First-principles data

compound & case & method & remark & Ead (negative values indicate attraction to the surface) [eV] \\
\hline
adsorbed RuO4 on alpha-cristobalite SiO2(101), 4.9 single SiOH/nm² & coverage 0.61 per nm², intact & RPA+rSE@PBEsol//r2SCAN+rVV10 & not checked against measurements & -0.43 \\